MACE-MPA-0 (machine-learned potential) predicts that tetragonal Ca2SnPbO6 (#123) has a V/N of 14.4 Å³/atom.
LDA gives rhombohedral CeHf (#166) (remark: doubtful: it includes the strain energy of another functional's geometry) a formation energy from the elements of 0.20 eV/atom.
PBE gives tetragonal PrAlSn (#109) (+3% biaxial strain in the (001) plane) a strain along the (001) plane normal of -1.914 %.
LDA gives SbAs (P2/m) a mean density of states in a window of roughly ±0.4 eV centred on EF of 0.198 states/eV per atom.